Crystal; Case; Functional; Remark; Result
gaseous CrOF4; name: tetrafluorooxochromium; CCSD(T)//ωB97X-D3(BJ); "not checked against measurements; spin-contaminated"; ionisation energy (vertical) 14.35 eV
gaseous Cr(C6H6); name: (benzene)chromium; B2GP-PLYP-D3(BJ)//ωB97X-D3(BJ); not checked against measurements; "ionisation energy (vertical) 5.30 eV; IE_ad 5.19 eV; AEA (anion consists of loosely bound fragments) 0.33 eV; vertical detachment energy of the anion (weakly bound fragments) 0.58 eV"